DFT results

rhombohedral GdGa3B3 in R3m, #160 by PW91 → net spin moment 1.1 Bohr magnetons per atom
FeCoTe2 in Imm2, -1.2% biaxial strain in the (001) plane by PBEsol → net spin moment 0.4 Bohr magnetons per atom
RuBiFe2O6 in R3, at 3 GPa by LAK → net spin moment 0.1 Bohr magnetons per atom
rhombohedral Gd2Fe17B3 in R-3m, #166 by PBE+U → net spin moment 0.9 Bohr magnetons per atom
LiVS2 in C2/m by HSE06 → net spin moment 0.0 Bohr magnetons per atom
orthorhombic NiCu3 in Cmme, #67 by PBEsol → net spin moment 0.1 Bohr magnetons per atom
monoclinic BaFeRhSi9 in C2/c, #15 by PBE → net spin moment 0.0 Bohr magnetons per atom
Sr8V4O17 in Imm2 by PBE+U → net spin moment 0.1 Bohr magnetons per atom
Re2S4Cl5 in P1 by HSE06@PBE → net spin moment 0.1 Bohr magnetons per atom
rhombohedral NiIr in R-3m, #166, on the lattice of NiCu by PBE → net spin moment 0.0 Bohr magnetons per atom
monoclinic Na4Cr3FeO8 in C2, #5 by r2SCAN → net spin moment 0.1 Bohr magnetons per atom
rhombohedral PbMnI4 in R-3m, #166, on the lattice of PbCdI4 by HSE06 → net spin moment 0.8 Bohr magnetons per atom
hexagonal MoSbF in P-6m2, #187, on the lattice of MoAsF by rVV10 → net spin moment 0.2 Bohr magnetons per atom
SrFeCO2 in P4/mmm, +1.5% uniaxial strain along [001] by PBEsol → net spin moment 0.3 Bohr magnetons per atom
tetragonal Sr2TiMnO6 in P4/mmm, #123, at 12 GPa by PBE (remark: not the ground state) → net spin moment 0.3 Bohr magnetons per atom
MoReS3Te in P3m1 by LDA → net spin moment 0.0 Bohr magnetons per atom